r²SCAN predicts that BaSiSe3 in C2/m (remark: doubtful) has a hole mass (harmonic mean over directions) of 1.116 m_e.